First-principles data

When the (100) surface of MoAl (space group P4/nmm) (4.8 Å film) is calculated with DFT (r2SCAN), the DOS within ~0.2 eV of E_F is 0.789 states/eV per atom.